* intermetallic Fe₃PtNi₂ (space group #156): GGA-PBEsol DOS within ~0.2 eV of EF 0.948 states/eV per atom, spin polarisation of the electronic states near the Fermi level -60.92 %, highest spin magnetic moment among all atomic sites 2.730 μB
* ScPd5As (space group P4/mmm): HSE DOS within ~0.2 eV of EF 0.166 states/eV per atom
* Mn3Co4Sn (space group I4/mmm): r²SCAN DOS within ~0.2 eV of EF 0.695 states/eV per atom, spin polarisation of the electronic states near the Fermi level 64.96 %, highest spin magnetic moment among all atomic sites 3.429 μB
* tin platinum germanide (SnPtGe) (space group #216): revTPSS DOS within ~0.2 eV of EF 0.388 states/eV per atom, Fermi velocity averaged over the Fermi surface 8.030 10⁵ m/s
* copper scandium selenide (CuScSe₂) (space group #123): MS1 DOS within ~0.2 eV of EF 0.335 states/eV per atom, Fermi velocity averaged over the Fermi surface 4.630 10⁵ m/s
* intermetallic PdNi₂Al (space group #123), -0.5% [001] uniaxial strain: GGA-PBEsol DOS within ~0.2 eV of EF 0.885 states/eV per atom, Fermi velocity averaged over the Fermi surface 2.617 10⁵ m/s, spin polarisation of the electronic states near the Fermi level -38.25 %, highest spin magnetic moment among all atomic sites 0.304 μB, elastic strain energy 0.154 meV/atom, uniaxial stress (tension positive) -0.716 GPa
* Sn₂GeC₅ (space group #156): r2SCAN-L DOS within ~0.2 eV of EF 0.052 states/eV per atom
* intermetallic PdSn (space group #198): r²SCAN DOS within ~0.2 eV of EF 0.274 states/eV per atom
* barium nitride (BaN₂) (space group #139): GGA-PBEsol DOS within ~0.2 eV of EF 0.559 states/eV per atom, Fermi velocity averaged over the Fermi surface 5.487 10⁵ m/s, Drude ħω_p (rms average over x, y and z) 5.236 eV, free-carrier plasma energy in the ab plane 4.423 eV, c-axis Drude plasma frequency 6.567 eV, mean ρ0 × λ over crystal directions 10.73 10⁻¹⁶ Ω m²
* intermetallic V₅Mg (space group #65): HSE DOS within ~0.2 eV of EF 0.588 states/eV per atom
* molybdenum ruthenium aluminum nitride (Mo₄RuAlN₂) (space group #187): r²SCAN DOS within ~0.2 eV of EF 0.642 states/eV per atom
* titanium vanadium tungsten nitride (Ti₂VWN₂) (space group #99), constrained to the Ti₂TaWN₂ lattice: LDA DOS within ~0.2 eV of EF 0.728 states/eV per atom
* Ta₂Mo₂CN (space group #44): BEEF-vdW DOS within ~0.2 eV of EF 0.459 states/eV per atom
* TiReSSe₃ (space group #156): LDA DOS within ~0.2 eV of EF 0.837 states/eV per atom, spin polarisation of the electronic states near the Fermi level 25.66 %, highest spin magnetic moment among all atomic sites 0.477 μB
* barium zirconium arsenide (BaZr₂As₂) (space group #139): OFR2 DOS within ~0.2 eV of EF 0.792 states/eV per atom
* intermetallic Mn₂Fe₂PdPt (space group #10): GGA-PBEsol (remark: not the ground state) DOS within ~0.2 eV of EF 1.014 states/eV per atom, spin polarisation of the electronic states near the Fermi level 4.61 %, isotropic shear modulus μ (Hill approximation) 68.80 GPa, Young's modulus (Voigt–Reuss–Hill average) 180.9 GPa, isotropic Poisson ratio (VRH) 0.315, longitudinal sound velocity vl (polycrystalline) 4.839 km s⁻¹
* calcium iridium germanide (CaIrGe₃) (space group #107): SG4 DOS within ~0.2 eV of EF 0.340 states/eV per atom
* intermetallic MgSc₂Ir (space group #123): SCAN+rVV10 DOS within ~0.2 eV of EF 0.555 states/eV per atom
* palladium silver silicide (Pd₅AgSi) (space group #123): LDA DOS within ~0.2 eV of EF 0.457 states/eV per atom
* intermetallic SrAu₂MgSn (space group #119), constrained to the SrAu₂ZnSn lattice: GGA-PBEsol DOS within ~0.2 eV of EF 0.544 states/eV per atom, Drude ħω_p (rms average over x, y and z) 5.144 eV, free-carrier plasma energy in the ab plane 5.140 eV, c-axis Drude plasma frequency 5.154 eV, mean ρ0 × λ over crystal directions 12.97 10⁻¹⁶ Ω m², ab-plane ρ × λ 12.21 10⁻¹⁶ Ω m²
* rock-salt ScS, uniaxially strained by -2.25% along [001], zero transverse strain: LAK DOS within ~0.2 eV of EF 0.515 states/eV per atom, Fermi velocity averaged over the Fermi surface 7.453 10⁵ m/s, elastic strain energy 9.006 meV/atom, uniaxial stress (tension positive) -6.362 GPa
* Au3Al (space group P-6m2): SCAN DOS within ~0.2 eV of EF 0.278 states/eV per atom, Fermi velocity averaged over the Fermi surface 7.736 10⁵ m/s
* intermetallic Y₃LiCu₂ (space group #123): optB88-vdW DOS within ~0.2 eV of EF 0.713 states/eV per atom
* rhenium boride (ReB₂) (space group #166), under biaxial strain of -1.6% in the (10-10) plane: BEEF-vdW DOS within ~0.2 eV of EF 0.289 states/eV per atom, elastic strain energy 10.72 meV/atom, half-trace of the in-plane stress tensor (compression negative) -11.97 GPa